First-principles data

formula; case; theory; result
intermediate 2 of the aqueous YF2(H2O)-OY(OH)2(H2O) + H3PO4 reaction (Y-O bond breaking, cluster model of Y2O3); "3 further explicit waters, etchant at 1 mol/L, a path on which the metal first binds the new group; at this point: with the bond whole and a new group other than water on the metal"; ωB97M-V/SMD//B3LYP-D4; "Y-O Wiberg bond order (bond to the leaving group) 0.40; intrinsic atomic orbital charge on the central Y 1.38 e; intrinsic atomic orbital charge on the leaving O -0.84 e"
the first transition state in the aqueous cleavage of the Y-O bond of YF2(H2O)-OY(OH)2(H2O) (a cluster model of Y2O3) by HF with H3O⁺; "3 further explicit waters, etchant at 1 mol/L, its parts already together, a path on which the metal first binds the new group; at this point: Y-F forms"; ωB97M-V/SMD//B3LYP-D4; "Y-O Wiberg bond order (bond to the leaving group) 0.46; Y-F Wiberg bond order (forming bond) 0.09"